DFT results

Formula & Case & Functional & Remark & r(F_ads–Hf_surf) [angstrom] & Vertical offset Δz from the highest non-H atom of the pre-adsorption surface [angstrom] \\
\hline
OH-terminated m-HfO$_2$(-111) (terminal OH: 2.3 nm⁻², bridging OH: 2.3 nm⁻²) & F atom (bonded to Hf of the surface) of intact adsorbed SF4, adsorbed at a surface density of 0.76 × 10¹⁴ per cm² & r2SCAN+rVV10 & partly dissociated, with a bond stretched by over 18%; at best metastable, as a reacted form is lower & 2.09 & 0.3 \\